Pt3AgCu8, (001) film, about 13 Å thick ({111} on the underlying cubic axes), with Co for the outermost Cu
functional: HISS
remark: doubtful: the cells may differ in a second way, such as a distortion that only some of them made, so their differences needn't come from the stated change
work function: 4.80 eV